Calculated properties

1. ordered Hf0.75Ti0.25S0.5Se1.5 [No. 12], neutral point defect Vac_S, simulation box of 36 atoms: LDA calculated largest gap near E_F 0.461 eV, calculated HOMO-LUMO gap 0.000 eV
2. HgRbCsTe [No. 216]: DD-PBE0 calculated largest gap near E_F 2.777 eV, calculated HOMO-LUMO gap 2.777 eV